Crystal, Space group, Functional, Formation energy [eV per atom]
Pt₃Sn₂Sb₄, Pm, DFT (PBEsol), -0.5
AlSiCN, P3m1, r2SCAN+rVV10, -1.0